Calculated properties

AgSb2BiSe6, sheet by AM05 (remark: doubtful: the gap is so narrow that the bands may be inverted) -> electron effective mass 0.10 electron masses
silica (No. 182) by DFT (r2SCAN) -> calculated band gap 6.16 eV; vs observed: SiO2 (phase not stated): band gap 9.1 eV (298 K)
In₅C₃N (No. 186), +1.5% (101̄0) biaxial strain, out-of-plane dimension fixed by DFT (PBEsol) -> calculated band gap 0.00 eV
MnW₂Ti (No. 129) by MGGAC -> density of states within about 0.2 eV of the Fermi level 0.517 states/eV per atom
MoTaN (No. 129) by BEEF-vdW -> density of states within about 0.2 eV of the Fermi level 0.274 states/eV per atom, shear modulus (Hill average) 168.3 GPa, Young's modulus (Hill average) 424.8 GPa, elastic constant C11 545.3 GPa, elastic constant C12 206.8 GPa, elastic constant C13 172.3 GPa
Zn₉Se₈ (No. 225) by vdW-DF-cx -> calculated band gap 0.00 eV
VTiTaGe3 (Imm2) by PET-OMat-S (machine-learned potential) -> lowest optical phonon at the zone centre (negative if imaginary) -59.19 cm⁻¹
A15 IrNb₃, under uniaxial strain of +1% in the [111] direction, other dimensions fixed by DFT (r2SCAN) -> calculated band gap 0.00 eV; vs observed: unstrained IrNb3 (A15, Pm-3n): band gap 0 eV (a metal, no gap)
Li3AuS2 (R32) by SG4 -> formation energy -0.74 eV per atom
CoPt₇ (No. 139) by MACE-MPA-0 (machine-learned potential) (remark: not the ground state) -> volume 15.2 Å³ per atom
Mo₂VTiN₂ (No. 38) by HISS -> volume 11.4 Å³ per atom
C₃H₆N₈ (No. 2), (001)-plane biaxial strain: +2% by r²SCAN+D3(BJ) -> lattice constant a 6.255 Å, lattice constant b 7.132 Å, lattice constant c 7.800 Å, density 1.755 g/cm³, mean distance to the nearest neighbour 1.165 Å, shortest distance from C to its first shell of neighbours 1.306 Å
BaAl2ZrO6 (R-3) by DFT (PBEsol) -> static dielectric constant 14.4
C12H4I4O2S4 (P-1), +0.5% biaxial strain in the (100) plane by r²SCAN+rVV10 -> calculated band gap 0.00 eV
C17H10FN3O2 (P-1), at 4.5 GPa by rMS-RPBEl -> calculated smallest direct gap 2.267 eV
GaY₃Se₂ (No. 15) by PET-OMat-S (machine-learned potential) -> bulk modulus 62 GPa
Co₄RuW (No. 216) by PET-OMat-S (machine-learned potential) -> bulk modulus 149 GPa
Be₃Cd₂O₅ (No. 119) by MACE-MPA-0 (machine-learned potential) -> lowest optical phonon at the zone centre (negative if imaginary) 58.42 cm⁻¹
SrGeF (No. 166) by PBEsol+D3 -> bulk modulus 62 GPa
FeGaCu₂O₄ (No. 187), +0.75% shear, axes [11̄00] and [0001] by DFT (r2SCAN) -> largest spin moment on one atom 4.030 μB, energy relative to the unstrained cell 0.061 meV/atom, shear stress 0.202 GPa
Li2HgGeS2Se2 (Fmm2) by BEEF-vdW -> formation energy -0.72 eV per atom
cubic BTO by PET-MAD-S 1.6 (machine-learned potential) -> shear modulus (Hill average) 114.5 GPa, Young's modulus (Hill average) 280.3 GPa, elastic constant C11 302.1 GPa, elastic constant C12 103.0 GPa, elastic constant C44 125.7 GPa, Poisson's ratio (Hill average) 0.224; vs observed: Young's modulus 120 GPa (cubic, ceramic, above Tc), C11 214 GPa (cubic), C12 140 GPa (cubic), C44 119 GPa (cubic); BaTiO3 (P4mm): Poisson's ratio 0.3 (ceramic, poled, 5.55 g/cm3); BaTiO3 (tetragonal, P4mm): shear modulus 67 GPa (polycrystal, 293 K)
PtP (R-3m), -4.5% biaxial strain in the (0001) plane by DFT (PBEsol) -> density of states within about 0.2 eV of the Fermi level 0.473 states/eV per atom, mean Fermi velocity 6.544 10⁵ m/s, energy relative to the unstrained cell 31.94 meV/atom, mean in-plane stress, positive in tension -5.344 GPa
YNiCu (Pmma), -1% biaxial strain in the (100) plane by DFT (r2SCAN) -> lattice constant a 4.072 Å, lattice constant b 3.665 Å, lattice constant c 7.048 Å, density 6.666 g/cm³, mean distance to the nearest neighbour 2.513 Å, shortest distance from Y to its first shell of neighbours 2.869 Å